Task: estimate the DFT-PBEsol result for RuMoNi$_{6}$ (P-6m2) (at 2.5 GPa).
Answer: theoretical electronic band gap 0.00 eV